Calculated properties

We ran r2SCAN+rVV10 on Y₃Bi₂Se (P3̄m1) and found that its density of states at the Fermi level is 0.28 per eV per atom. When Ca3MgPd3 (Cmcm) is calculated with r²SCAN, the density of states at the Fermi level is 0.36 per eV per atom. We ran r²SCAN on Ca₂CoCuN (P4/mmm) and found that its density of states at the Fermi level is 0.41 per eV per atom. We ran r²SCAN on TaW₃ (Cmmm) and found that its density of states at the Fermi level is 0.37 per eV per atom. When Rb6PbF12 (R-3) is calculated with r²SCAN, the density of states at the Fermi level is 0.77 per eV per atom. We ran r²SCAN on HfZr₂TiN (P4/mmm) and found that its density of states at the Fermi level is 0.58 per eV per atom. We ran r²SCAN on CoAuGe₂ (R3̄m) and found that its density of states at the Fermi level is 0.38 per eV per atom. We ran r²SCAN on IrAuSn₄ (P4/mmm) and found that its density of states at the Fermi level is 0.35 per eV per atom. We ran r²SCAN on Rh₅Zn₂Sn (I4/mmm) and found that its density of states at the Fermi level is 0.51 per eV per atom. When Sr₂MgGa₃Al₄ (P4̄m2) is calculated with r²SCAN, the density of states at the Fermi level is 0.21 per eV per atom. We ran r²SCAN on YZnAl (P6̄m2) and found that its density of states at the Fermi level is 0.61 per eV per atom. When Mg₃In₂Sn₄ (C2/m) is calculated with r²SCAN, the density of states at the Fermi level is 0.42 per eV per atom.